Simulation summary

## ZrSiC2 (space group P-4m2)
DFT-r2SCAN results
cell volume per atom: 13.3 Å3/atom

## Ti3Ga4 (space group Immm)
DFT-r2SCAN results
density: 6.360 g cm⁻³
⟨d_NN⟩: 2.558 Å
unit cell dimension a: 3.073 Å
unit cell dimension b: 4.074 Å
unit-cell parameter c: 17.62 Å
first-shell ⟨d⟩ at the Ti site: 2.803 Å

## HgZn4S3Se2 (space group Imm2)
vdW-DF2 results
CBM effective mass: 0.09 m_0

## PbGa2 (space group I4/mmm)
DFT-PBEsol results
lowest zone-centre optic mode frequency (negative when imaginary): 55.15 cm-1

## LaZnGa (space group Imma)
HISS+SOC results
remark: doubtful: it includes the strain energy of another functional's geometry
relative total energy (Imm2 phase taken as zero): 89.89 meV/atom

## Ge4SiC (space group P3m1)
GFN1-xTB (tight binding) results
mean density of states in a window of roughly ±0.2 eV centred on E_F: 0.124 states/eV per atom
second-order elastic constant C11: -103.4 GPa
second-order elastic constant C12: 282.6 GPa
second-order elastic constant C13: 48.78 GPa
second-order elastic constant C33: 174.6 GPa
second-order elastic constant C44: -23.00 GPa

## wurtzite gallium monophosphide, at 2 GPa
DFT-r2SCAN results
reciprocal of the direction-averaged inverse hole effective mass: 0.292 m_0
measured: GaP (F-43m) at ambient pressure: hole mass 0.5 m_e (mean value)

## Co2Ga3 (space group P-3m1)
vdW-DF-cx results
remark: doubtful: it includes the strain energy of another functional's geometry
ΔE_f: -0.24 eV/atom

## NiAgCu6 (space group Pmm2), -1% biaxial strain parallel to (010)
SG4 results
theoretical bandgap: 0.00 eV

## Pb2SnZr3O9 (space group P4/mmm)
PBE0 results
theoretical bandgap: 3.82 eV

## CoCrF6 (space group R-3)
MGGAC results
net spin moment: 0.12 μB per atom

## Ru2CoAgAl6 (space group Amm2), at 20 GPa
AM05 results
mean density of states in a window of roughly ±0.2 eV centred on E_F: 0.344 states/eV per atom

## Cu3Sn (space group P63/mmc), +4.5% shear strain between [0001] and [11-20]
PET-OMat-S (machine-learned potential) results
E(ε) − E(0): 4.693 meV/atom
shear stress τ: 2.318 GPa

## Cu4P3Te4 (space group P-1)
PET-OMAD-S (machine-learned potential) results
polycrystalline shear modulus in the Voigt-Reuss-Hill approximation: 23.22 GPa
Hill Young's modulus E_H: 58.44 GPa
ν_VRH: 0.258
longitudinal wave velocity of the polycrystalline aggregate: 3.458 km/s
S-wave velocity of the polycrystalline material: 1.974 km/s
Debye temperature from elastic constants: 234.1 K

## SrPt4Sn (space group F-43m)
DFT-r2SCAN results
remark: without LO-TO splitting
highest-frequency Γ mode without LO–TO splitting: 211 cm-1

## ScFeSb (space group P63mc), spins alternating (11-20) planes
DFT-r2SCAN results
remark: doubtful: it includes the strain energy of another functional's geometry
relative energy vs. the run started from ferromagnetic order: -38.45 meV per Fe atom